First-principles data

Q: What does HISS give for an O vacancy near the interface of nitrided SiO2 on Si(001) (0.1 Å into the amorphous SiO2 from interface 1, at a site bonded to 2 Si) (remark: one site in one model; shallow levels aren't counted)?
A: The stable defect charge state q from VBM to CBM of Si is 0.00 e.

Q: What does TASK give for O interstitial near the interfaces of Hf0.5Zr0.5O2 on SiO2 on Si(001) (0.9 Å into the amorphous SiO2 from interface 1, the upper (001) face of Si against SiO2, bonded to 2 Si at charge +1, bonded to 2 Si at charge -2) (remark: one site in one model; shallow levels aren't counted; the defect moves or rebonds away from this site; its depth differs with its charge)?
A: The stable defect charge state q from VBM to CBM of Si is -2 e.